DFT results

Ca6Zn5Ga in #65 by r2SCAN => nearest neighbours (Ca–Zn) 3.15 Å, nearest neighbours (Ca–Ga) 3.16 Å